Ca2SnO4 (Pbam), +3% biaxial strain in the (010) plane
functional: PBEsol+D3(BJ)
mean electron mass: 0.35 electron masses

Cd₂HgZnTe₄ (#8), [001]–[010] shear strain: +1.5%
functional: r2SCAN
mean electron mass: 0.06 electron masses

chromium sulfide chloride (#59)
functional: r2SCAN+rVV10
remark: doubtful
mean electron mass: 0.79 electron masses

tetraphosphorus nonasulfide (#14), ε_[100] = +1%, uniaxial
functional: HSE06+D3(BJ)
remark: doubtful
mean electron mass: 1.43 electron masses

barium chromate (#88), ε_[100] = -1%, uniaxial
functional: PBEsol
mean electron mass: 3.13 electron masses

C5H5NO (P41212)
functional: MS1
remark: doubtful
mean electron mass: 6.18 electron masses

Al₆MoO₁₂ (#148)
functional: r2SCAN
remark: doubtful
mean electron mass: 6.66 electron masses

Ga₂TeSe₂ (#1)
functional: AM05
mean electron mass: 0.15 electron masses

C₆Cl₄S₆Ru₂ (#12), at p = 2 GPa
functional: LDA
mean electron mass: 0.84 electron masses

Hf₂ZrTiO₈ (#6), [001] axis strained by +3%, remaining dimensions unchanged
functional: r2SCAN
mean electron mass: 1.55 electron masses

SnGe₂O₆ (#162)
functional: PBEsol
mean electron mass: 0.19 electron masses

C₆H₁₀Br₂HgN₂S₄ (#2), at p = 3 GPa
functional: rVV10
mean electron mass: 1.57 electron masses

Li₇TaO₆ (#146)
functional: HSE06
remark: doubtful
mean electron mass: 2.40 electron masses

BaPb2Te3 (P-3m1), -0.5% biaxial strain in the (0001) plane
functional: r2SCAN
mean electron mass: 0.21 electron masses

ordered AlP₀.₅As₀.₅ (#31), ε_[010] = -1.2%, uniaxial
functional: vdW-DF-cx
mean electron mass: 0.33 electron masses

methane (#217), at p = 1.5 GPa
functional: r2SCAN
mean electron mass: 0.62 electron masses